MnFe2Co3Ni6 (space group P2/m), neutral Fe-on-Co antisite (next to 2 Co, 2 Fe, 2 Mn and 6 Ni), 24-atom cell
functional: r2SCAN
density of states N(E) averaged over approximately EF ± 0.4 eV: 0.680 states/eV per atom
spin polarisation of the electronic states near the Fermi level: -57.88 %
total spin moment per cell: 38.18 μB
max. atomic spin moment ms: 3.474 μB

LaFeAl2O6 (lanthanum iron aluminum oxide) (space group R3)
functional: r2SCAN
remark: not the ground state
max. atomic spin moment ms: 4.028 μB

AgInSe2 (silver indium selenide) (space group R-3m), substitutional Zn on the In site (Zn(In)), 25% Zn
functional: BEEF-vdW
density of states N(E) averaged over approximately EF ± 0.4 eV: 0.373 states/eV per atom

Ba2Ag6As5 (barium silver arsenide) (space group I4/mmm), (101) facet, 13.4 Å film
functional: SevenNet-l3i5 (machine-learned potential)
surface energy σ: 0.49 J/m²

La2Os4GaCu3C2 (space group I4mm)
functional: PET-MAD-S 1.6 (machine-learned potential)
remark: doubtful: the cell and its end members may not have kept one structure
excess enthalpy over a mechanical mixture of P4/mmm LaOs2Ga2C and P4/mmm LaOs2Cu2C: -23.31 meV per atom

PbAt2 (space group R-3m), 2D sheet, 1 layer
functional: LAK
ionization potential (IP): 5.98 eV

CaMgAuIn (space group C2/m), (110) surface, 4.1 Å film
functional: HSE12s+SOC
workfunction: 2.99 eV

ScSe5 (scandium selenide) (space group Cmcm)
functional: r2SCAN
remark: doubtful
density of states N(E) averaged over approximately EF ± 0.4 eV: 0.359 states/eV per atom